DFT results

We ran r2SCAN+rVV10 on a polar o-phase (Pca21) ZrO₂ (100) film with 6 layers of metal ions and vacuum on both sides (polar axis c, 1×2 cell, bare, doped with 1 Ge for Zr per 51 Å² cell, dopants in the outermost cation layer) (remark: not checked against measurements) and found that its Ge solution energy with rutile GeO₂ as reactant and monoclinic ZrO₂ as product is -0.402 eV per Ge and its dopant-induced shift in the vacuum-level step ΔE_vac (dopant side minus far side) is -0.03 eV. When a free-standing (100) film of 6 cation layers cut from polar orthorhombic (Pca21) Hf0.5Zr0.5O2 (polar axis c, Hf and Zr in alternate planes, 1×2 cell, bare, doped with 1 Ge for Hf per 51 Å² cell, dopants in the second cation layer at the face with the lower vacuum level before doping) is calculated with PBEsol on r2SCAN+rVV10 geometries (remark: not checked against measurements), the Ge solution energy with rutile GeO₂ as reactant and monoclinic HfO₂ as product is -0.068 eV per Ge and the vacuum-level offset relative to its undoped value (high-E_vac face minus low-E_vac face, labelled prior to doping) is -0.05 eV.